ScAlN2 (P3m1) / PBE0 / calculated energy gap: 5.3 eV